Computed values

crystal  space group  case  functional  remark  result
gas-phase reaction Al(C2H5)2I → Al(C2H5)I + C2H5  -  -  a collision-limit estimate on r2SCAN-D4//PBE0-D3(BJ) with Lindemann falloff  not checked against measurements  log10 of the upper limit to the rate constant in s⁻¹ at 300 °C in 100 Pa of N$_2$ -5.3
free-standing α-Al$_2$O$_3$(11$\bar{2}$0) slab (corundum, R$\bar{3}$c) with 6 cation layers  -  indexed on a 4.8 × 4.8 × 13.0 Å cell, with 1 × (O added as a peroxide) on each face per 36 Å² cell  r2SCAN+rVV10  not checked against measurements; the k-mesh can miss a band edge  bulk-referenced electron affinity (average of the two surfaces) 1.78 eV
interstitial H in amorphous InGaZnO4 (cooled at 270 K/ps)  -  mean over sites  HISS + transition-state theory with r2SCAN prefactors  a learned potential made the glass; not checked against measurements; in r2SCAN it would probably ionise first at some sites  log10 of the jump rate in Hz at 100 °C, lowest-barrier H hop between metal neighbours, charge state -1 1.3; log10 of the jump rate in Hz at 250 °C, lowest-barrier H hop between metal neighbours, charge state -1 4.7; log10 of the jump rate in Hz at 400 °C, lowest-barrier H hop between metal neighbours, charge state -1 6.6
Si2 Zr1  Cmcm, No. 63  randomly placed Si vacancies, 11.8 per 100 lattice sites, or 18% of the Si sites  r2SCAN on PBEsol geometries  -  density of states at the Fermi level 0.40 states/(eV atom)
CH3C(CH3)C(CH3)CH3 adsorbed on Ru(0001)  -  -  RPBE//rev-vdW-DF2  the same calculation in rev-vdW-DF2 missed its lab check  surface binding energy of the adsorbate, E$_b$ (negative if bound) 0.68 eV; E$_f$ (vs. CH$_4$(g), H$_2$(g)) 5.91 eV
Ga2 Li1 Pt1  Fm$\bar{3}$m, No. 225  -  LAK  not checked against measurements  spin-summed Fermi surface area 30.0 Å⁻²; ⟨v$_F$⟩ 11.6 ×10⁵ m/s; density of states at the Fermi level 0.272 states/(eV atom)
Al dopant on the Hf site at the 180° (100) domain wall in orthorhombic Pca2_1 Hf$_{0.5}$Zr$_{0.5}$O$_2$  -  with the tetragonal pattern reversed and the polar layers in register, cations ordered in planes that alternate along c, charge -1, defect at (0, 0, 0) of the non-polar parent's cell, one defect per 51 Å² of wall, wall moving with oxygen crossing the cation plane  LDA on r2SCAN+rVV10 geometries  not checked against measurements; the wall slides freely from some places; uncorrected for its images' field, which can attract the wall  overall energy barrier for the domain wall to pass the defect, easier direction 0.445 eV; largest overall uphill energy for the domain wall to get past the defect, harder of the two directions 0.617 eV
hydroxylated monoclinic HfO2(001), with 7.6 bridging OH per nm²  -  reaction O-Hf(NEtMe)3* + H2O → O-Hf(NEtMe)2(OH)* + HNEtMe (co-reactant's ligand exchange; following O-H* + Hf(NEtMe)4 → O-Hf(NEtMe)3* + HNEtMe; the grafted Hf is bonded to two O and one OH of the surface), 1.06 nm² cell  transition-state theory on RPBE//r2SCAN+rVV10  r2SCAN+rVV10 missed its lab check on barriers; a higher saddle may lie on the way; the barrier may be largely the molecule's release from another site  log rate (base 10, s⁻¹ per free site) with the gas at 1 Torr as the initial state, at 100 °C -12.4; log rate (base 10, s⁻¹ per free site) with the gas at 1 Torr as the initial state, at 200 °C -9.4; log rate (base 10, s⁻¹ per free site) with the gas at 1 Torr as the initial state, at 300 °C -7.4; log rate (base 10, s⁻¹ per free site) with the gas at 1 Torr as the initial state, at 400 °C -6.0; lg(k/s⁻¹), adsorbed state → TS, at 100 °C -4.0; lg(k/s⁻¹), adsorbed state → TS, at 200 °C -0.5
gas-phase reaction Mo(PF3)3 → Mo(PF3)2 + PF3  -  -  ωB97M(2)//PBE0-D3(BJ)  this method missed its lab check; a ground state's spin is unsure  DH_298 (bond dissociation enthalpy) 270.0 kJ mol⁻¹
*SiI$_3$OCH$_3$ → *CH$_3$O + *SiI$_3$ on the Si-terminated (10$\bar{1}$2) facet of TaSi$_2$  -  -  harmonic transition-state theory on optB88-vdW//rev-vdW-DF2  the same calculation in rev-vdW-DF2 missed its lab check on barriers; the path may rise further; only an estimate, as no saddle converged; further bonds break past the saddle  base-10 logarithm of the forward reaction rate constant in s⁻¹ at 200 °C 8.3; base-10 logarithm of the forward reaction rate constant in s⁻¹ at 300 °C 8.9; base-10 logarithm of the forward reaction rate constant in s⁻¹ at 400 °C 9.4; base-10 logarithm of the per-site reverse rate constant in s⁻¹ at 300 °C and unit coverages -1.7; base-10 logarithm of the reactive sticking coefficient at 300 °C -2.8
CH3Cl adsorbed on Si-terminated hexagonal MoSi2(10-11)  -  -  RPBE//rev-vdW-DF2  the same calculation in rev-vdW-DF2 missed its lab check  surface binding energy of the adsorbate, E$_b$ (negative if bound) 0.10 eV; formation energy w.r.t. CH$_4$(g) + HCl(g) + H$_2$(g) 1.04 eV
bare NiSi(010), in the setting Pnma, whose b is the shortest axis  -  N atom (bonded to 2 C and Si, and to Si of the surface) of intact adsorbed SiH2(NMe2)2, coverage 0.89 per nm²  r2SCAN ΔSCF on r2SCAN+rVV10 geometries  its lab check passed, but had no case like this; the thin slab distorts; the surface is metastable, as it has a lower form  nitrogen 1s electron binding energy below the Fermi level after calibration against a single experimental peak 399.96 eV
α-cristobalite SiO2(101) with 4.9 single silanols per nm²  -  reaction O-AlMe2* + OH → O-AlMe(OH)* + Me (ligand's substitution by a radical; following O-H* + AlMe3 → O-AlMe2* + CH4; the grafted Al is bonded to one O and one OH of the surface), 1.63 nm² cell  r2SCAN+rVV10  -  ZPE(TS) − ZPE(separated reactants) 0.03 eV; vibrational zero-point energy of the separated products relative to the separated reactants -0.02 eV
single Mo adatom on the W(110) surface whose outermost layer is one-quarter Pt  -  -  transition-state theory on r2SCAN+rVV10  not checked against measurements; the added element's arrangement is assumed; the prefactor is assumed, and may be tenfold off  rate constant k$_{ex}$(25 °C) per path for exchange with a surface atom 5.2e-08 s⁻¹; rate constant k$_{ex}$(100 °C) per path for exchange with a surface atom 0.00049 s⁻¹; rate constant k$_{ex}$(250 °C) per path for exchange with a surface atom 16 s⁻¹; rate constant k$_{ex}$(400 °C) per path for exchange with a surface atom 5200 s⁻¹
bare Mo(110) versus amorphous Si$_3$N$_4$ with 4.3 NH$_2$ and 4.3 NH per nm²  -  initial uptake of bis(acetylacetonato)dioxomolybdenum after the inhibitor acetic acid (100 Pa; a full layer wherever it stays), precursor at 10 Pa  transition-state theory on rev-vdW-DF2//r2SCAN+rVV10 (no better than guessing on published processes)  this method missed its lab check on sticking probabilities; first steps on ideal surfaces, not a film's selectivity; one patch of a glass that a learned potential made; the slab has a lower form; this approach missed its lab check on selectivity; uptake on Si3N4 is rough  log10 of the Mo(110)/Si$_3$N$_4$ uptake rate ratio at 150 °C 22.3
3C-SiC  F-43m  interstitial Ti, charge +4, no free-carrier scattering, 1e20 defects/cm³  r2SCAN + T-matrix and Boltzmann transport  this method missed its lab check on dopants that give free carriers; the defect's scattering is probably a little low; may not be converged in the phonon mesh  κ$_{ph}$ at T = 200 K 341 W/mK; κ$_{ph}$ at T = 400 K 174 W/mK; κ$_{ph}$ at T = 600 K 122 W/mK
lone Pt ad-atom on Cu(100)  -  -  r2SCAN+rVV10  this method missed its lab check on barriers  hopping barrier along the easiest diffusion direction 1.019 eV; surface exchange barrier 0.805 eV
CO adsorbed on a free monolayer of WS2  -  coverage 0.72 per nm², intact  ωB97M-V//r2SCAN+rVV10  not checked against measurements  adsorption energy, negative when adsorption is favourable -0.12 eV
isolated Cs⁰–Os⁰ atom pair  -  lowest electronic state found, head-on collision, by centre-of-mass energy  scalar-relativistic Hartree-Fock  not checked against measurements; lacks spin-orbit coupling, which matters here  apsis of the collision at 3 eV 2.250 Å; apsis of the collision at 10 eV 1.873 Å; apsis of the collision at 30 eV 1.584 Å; apsis of the collision at 100 eV 1.288 Å
the reaction MoF5* + B* → MoF4* + BF* on Mo(110)  -  -  rev-vdW-DF2  this method puts whole depositions too far uphill  surface reaction energy ΔE, each adsorbate in its own cell -1.00 eV
an O vacancy near the interface of amorphous Al2O3 on bixbyite In2O3(001)  -  0.0 Å into the bixbyite In2O3 from interface 1, total charge 0, reaction: the O vacancy + H2 → 2 H on its cations  r2SCAN+rVV10 + transition-state theory with a kT/h prefactor  one path at one site in one model; not checked against measurements  lg(k$_f$/s⁻¹), ZPE-corrected, at 125 °C 3.4; lg(k$_f$/s⁻¹), ZPE-corrected, at 400 °C 7.5; log10 of the reverse-reaction rate per second with zero-point vibrational energy correction, 125 °C 2.0; log10 of the reverse-reaction rate per second with zero-point vibrational energy correction, 400 °C 6.7
gaseous Zr(SiMe3)Cl3⁻  -  doublet, anion of: trichloro(trimethylsilyl)zirconium  ωB97X-D3(BJ)  -  Hirshfeld atomic charge of Zr 0.31 e; Hirshfeld charge on the trimethylsilyl ligand -0.35 e; least positive Hirshfeld partial charge among the chlorine atoms -0.35 e; highest q$_{Hirshfeld}$ among the Cl atoms -0.31 e; Hirshfeld ρ$_s$(Zr) 0.81; Hirshfeld spin population on the trimethylsilyl ligand 0.08
splitting of a free SnOBr$_2$ molecule into neutral SnOBr and Br fragments  -  -  r2SCAN-D4//ωB97X-D3(BJ)  not checked against measurements  BDE(0 K) 2.40 eV
Pt  Fm$\bar{3}$m, No. 225  adsorbed atomic S on the (111) surface, unreconstructed, with the A step (close-packed, with a square microfacet), on the vicinal (557) surface with terraces 13.6 Å wide, one S per 8.3 Å of step, with S in the terrace's middle, in an fcc hollow, bonded to 3 Pt of the terrace  GGA-PBEsol  converged only to about 0.04 eV  WF shift vs. the pristine surface -0.16 eV